DFT results

| crystal | system | theory | remark | result |
|---|---|---|---|---|
| the reaction MoCl4(g) + 2 HCHO(g) → Mo(s) + 2 CO(g) + 4 HCl(g) | - | r²SCAN+rVV10//rev-vdW-DF2 | this method missed its lab check, putting depositions too far uphill | electronic reaction energy 1.75 eV; reaction free energy with each gas at 1 bar (200 °C) -0.35 eV; reaction free energy with each gas at 1 bar (300 °C) -0.72 eV; reaction free energy with each gas at 1 bar (400 °C) -1.10 eV |
| amorphous InGaZnO4 | O atom (bonded to 1 In, 1 Ga and 2 Zn at 1.85 to 2.53 Å), defect-free, quenched sample 8 | LAK on r²SCAN geometries | such values missed their lab check; a learned potential made the glass | quadrupole coupling C_Q of ¹⁷O -2.64 MHz |
| (101) surface of α-cristobalite SiO2 with a single-silanol density of 4.9 nm⁻² | Zn atom (in Cl3HfOZn; bonded to O, and to O of the surface) of the adsorbed product of the step Zn-O-H* + HfCl4 → Zn-O-HfCl3* + HCl (earlier: ZnMe2 binds at O-H and loses Me as CH4, then H2O replaces the grafted group's Me with OH, releasing CH4), adsorbed at a surface density of 0.61 × 10¹⁴ per cm² | r²SCAN on r²SCAN+rVV10 geometries | the product may have lower forms | Bader charge of Zn (ground state) 1.36 e; Bader charge of Zn (with the core hole, counting its charge) 1.99 e; adsorbate's gain of Bader electrons with the core hole (which overstates the charge transfer) 0.23 |
| SiMe3F adsorbed on bare Ru(0001) | coverage 0.99 per nm², reacted: split into SiC2H6F (on Ru) and CH3 (on Ru), 1 Si-C bond opened | vdW-DF2 | the same calculation in r2SCAN+rVV10 missed its lab check; other products may be lower | reactive adsorption energy from the gas (negative if exothermic) 0.25 eV |
| clean amorphous Al2O3 | surface Al atom (bonded to 4 O, and to O of the adsorbate; 2.4 Å below the adsorbate-free surface's top heavy atom) beside intact adsorbed H2O, adsorbed at a surface density of 0.90 × 10¹⁴ per cm² | r²SCAN+rVV10 | one small patch, and a learned potential made the glass; at best metastable, as a reacted form is lower | shortest bond length Al-O 1.79 Å; longest bond length Al-O 1.90 Å; bond length Al-O (to the adsorbate) 1.99 Å |
| freestanding HfO2 membrane with (100) faces and 6 cation layers, derived from the polar oIII polymorph (Pca2_1) | ε_biaxial = -3%, bare slab, polar axis ∥ [001] | one-shot HSE06 on r²SCAN+rVV10 orbitals and geometries | this method missed its lab check; the k-mesh can miss a band edge | ionisation energy (from the bulk band edge, mean of both faces) 8.92 eV |
| H–Si(110) (every top-layer Si singly H-terminated) | reaction Si-H* + Si2H6 → Si-SiH3* + SiH4, surface cell area 1.25 nm², p = 10 Pa | transition-state theory on optB88-vdW//r²SCAN+rVV10 | r2SCAN+rVV10 missed its lab check on sticking probabilities | Arrhenius activation energy of the reaction from the adsorbed state (250 °C) 2.39 eV; log10 of the rate constant of the reaction from the adsorbed state in s⁻¹ (250 °C) -11.7; log10 of the reverse rate constant in s⁻¹ (250 °C) -13.9; log10 of the reaction probability per collision (250 °C) -24.2 |